First-principles data

NaCrSe2 (P-3m1), neutral Se vacancy, 36-atom cell by r²SCAN → net spin magnetisation per cell 29 μB, largest atomic spin magnetic moment 3.457 μB